{"compound": "BaY3Si2", "space_group": "Imm2", "method": "r2SCAN", "remark": "the magnetic order is undecided", "net magnetic moment μ [μ_B/atom]": 0.2}